SrFe6Ge6 [P6/mmm]; r²SCAN; ⟨ε_2^inter⟩ (800–2500 nm): 38
Y10C3Bi4 [#139]; r²SCAN+rVV10; ⟨ε_2^inter⟩ (800–2500 nm): 22
LiCaGe2 [Pnma]; r²SCAN; ⟨ε_2^inter⟩ (800–2500 nm): 13
Sr2Al3Si4 [Cmce]; r²SCAN; ⟨ε_2^inter⟩ (800–2500 nm): 33
YRhBi [Pnma]; r²SCAN; ⟨ε_2^inter⟩ (800–2500 nm): 18
Sc8P4S3 [#12]; r²SCAN; ⟨ε_2^inter⟩ (800–2500 nm): 18
La6Ge2Te3S [C2/m]; r²SCAN+rVV10; ⟨ε_2^inter⟩ (800–2500 nm): 5.6
IrCoTe4 [#10]; r²SCAN+rVV10; ⟨ε_2^inter⟩ (800–2500 nm): 23
CuHf4Si3 [#25]; r²SCAN; ⟨ε_2^inter⟩ (800–2500 nm): 26
ZrIr2Ge [#63]; r²SCAN; ⟨ε_2^inter⟩ (800–2500 nm): 32
Mg2Pd9Ag [P4/mmm]; r²SCAN; ⟨ε_2^inter⟩ (800–2500 nm): 41
La6Si2PBr3 [C2/m]; r²SCAN+rVV10; ⟨ε_2^inter⟩ (800–2500 nm): 7.3
Mo12Al3Si [Pmmm]; r²SCAN; ⟨ε_2^inter⟩ (800–2500 nm): 48
BeLa2Sb4 [#115]; r²SCAN+rVV10; ⟨ε_2^inter⟩ (800–2500 nm): 16
PtTi2C [#166]; r²SCAN; ⟨ε_2^inter⟩ (800–2500 nm): 39
HfTaMnRu [P4mm]; r²SCAN; ⟨ε_2^inter⟩ (800–2500 nm): 21
Ir3Ru2La2B4 [#69]; r²SCAN; ⟨ε_2^inter⟩ (800–2500 nm): 27
Hf5VSb2 [I4/mcm]; r²SCAN; ⟨ε_2^inter⟩ (800–2500 nm): 29
Ca3RbCs4Br12 [#229]; r²SCAN+rVV10; ⟨ε_2^inter⟩ (800–2500 nm): 0.12
OsO2 [Pa-3]; r²SCAN; ⟨ε_2^inter⟩ (800–2500 nm): 46
AlTi2B2 [#65]; r²SCAN; ⟨ε_2^inter⟩ (800–2500 nm): 28
Ca2LaInN [P4/mmm]; r²SCAN+rVV10; ⟨ε_2^inter⟩ (800–2500 nm): 7.8
Y4SbTe2Se [#10]; r²SCAN+rVV10; ⟨ε_2^inter⟩ (800–2500 nm): 15
SnScTe3 [#11]; r²SCAN+rVV10; ⟨ε_2^inter⟩ (800–2500 nm): 6.9
Au5Ge [#5]; r²SCAN; ⟨ε_2^inter⟩ (800–2500 nm): 57
Al2NiCr [#123]; r²SCAN; ⟨ε_2^inter⟩ (800–2500 nm): 22
Au2Pd5Cr [#139]; r²SCAN; ⟨ε_2^inter⟩ (800–2500 nm): 38
Sn2Zn3Sr [#12]; r²SCAN; ⟨ε_2^inter⟩ (800–2500 nm): 32
SnAlMg2 [#11]; r²SCAN; ⟨ε_2^inter⟩ (800–2500 nm): 14
PdAg3Br6Cl2 [#12]; r²SCAN+rVV10; ⟨ε_2^inter⟩ (800–2500 nm): 11
Co6MoV [#187]; r²SCAN; ⟨ε_2^inter⟩ (800–2500 nm): 52
TiNi2ZnAl4 [I4/mmm]; r²SCAN; ⟨ε_2^inter⟩ (800–2500 nm): 29